Simulation summary

crystal & space group & functional & small-sphere absorption in water over the 400–700 nm range [μm²/μm³] & small-sphere absorption in water over the 700–1350 nm range [μm²/μm³] \\
\hline
hexagonal Mo$_{4}$InGaC$_{2}$ & P-6m2 & r²SCAN & 12 & 5.1 \\
monoclinic Sr$_{2}$Zn$_{3}$Ga$_{2}$ & C2/m & r²SCAN & 21 & 5.9 \\
cubic Mg$_{2}$Ni$_{6}$BC & Fm-3m & r²SCAN & 22 & 6.4 \\
Ta2V3Mo & R-3m & r²SCAN & 8.6 & 2.6 \\
orthorhombic ScW$_{3}$B$_{4}$ & Pmm2 & r²SCAN & 11 & 3.8 \\
Sr2RhPd3Bi4 & P-4m2 & r²SCAN+rVV10 & 27 & 6.7 \\
orthorhombic V$_{3}$Mn & Cmcm & r²SCAN & 10 & 4.8 \\
hexagonal Sc$_{5}$ZnIn$_{3}$ & P6$_{3}$/mcm & r²SCAN & 23 & 5.8 \\
trigonal Sr$_{3}$NiFe$_{2}$O$_{9}$ & P-3m1 & r²SCAN+U & 18 & 18 \\
tetragonal Mg$_{5}$Au$_{4}$Zn$_{4}$ & I4/m & r²SCAN & 10 & 1.9 \\
ScTiRuIr & F-43m & r²SCAN & 11 & 3.4 \\
tetragonal Cu$_{7}$Ag & P4/mmm & r²SCAN & 29 & 0.95 \\
tetragonal Ba$_{2}$Au$_{7}$In & P-4m2 & r²SCAN & 29 & 5.5 \\
Ta3Nb3Ru2 & Immm & r²SCAN & 11 & 3.6 \\
orthorhombic Eu$_{3}$GaP$_{3}$ & Cmce & r²SCAN+rVV10 & 8.7 & 6.5 \\
monoclinic Ca$_{2}$AgZn$_{3}$ & Cm & r²SCAN & 22 & 4.5 \\